Simulation summary

## gas-phase dissociation HfCp(NH2)2 → Hf(NH2)2 + Cp
r2SCAN-D4//ωB97X-D3(BJ) results
remark: not checked against measurements; the spin-orbit correction may lower a closed shell slightly too much
D_0: 4.59 eV

## unimolecular decomposition of IO₂(g) to IO(g) and O(g)
r2SCAN-D4//ωB97X-D3(BJ) results
remark: not checked against measurements
D_0: 2.66 eV

## unimolecular decomposition of ClOF(g) to ClO(g) and F(g)
B2GP-PLYP-D3(BJ)//ωB97X-D3(BJ) results
remark: not checked against measurements
D_0: 1.52 eV

## unimolecular decomposition of CHI(g) to CI(g) and H(g)
CCSD(T)//ωB97X-D3(BJ) results
remark: not checked against measurements; a ground state's spin is unsure; spin-contaminated
D_0: 3.41 eV

## vapor-phase TaCl₂(OH) splitting into neutral TaCl₂ and OH fragments
r2SCAN-D4//ωB97X-D3(BJ) results
remark: not checked against measurements; a ground state's spin is unsure
D_0: 5.38 eV

## gas-phase atomization of AuH to Au + H
ωB97M-V//ωB97X-D3(BJ) results
remark: not checked against measurements
D_0: 2.95 eV

## unimolecular decomposition of RuI₄(g) to RuI₃(g) and I(g)
ωB97M-V//ωB97X-D3(BJ) results
remark: not checked against measurements; includes a large, rough spin-orbit shift
D_0: 1.49 eV

## the gas-phase dissociation NCl → N + Cl
r2SCAN-D4//ωB97X-D3(BJ) results
remark: not checked against measurements
D_0: 3.02 eV

## unimolecular decomposition of AlOF(g) to AlO(g) and F(g)
PBE0-D3(BJ)//ωB97X-D3(BJ) results
remark: not checked against measurements
D_0: 5.67 eV

## unimolecular decomposition of MoCl₄Br(g) to MoCl₄(g) and Br(g)
ωB97M-V//ωB97X-D3(BJ) results
remark: not checked against measurements
D_0: 1.00 eV

## gas-phase dissociation VO(OMe)3 → V(OMe)3 + O
r2SCAN-D4//ωB97X-D3(BJ) results
remark: not checked against measurements
D_0: 6.81 eV

## gas-phase dissociation SnH3(NEt2) → SnH3 + NEt2
ωB97M-V//ωB97X-D3(BJ) results
remark: not checked against measurements
D_0: 2.49 eV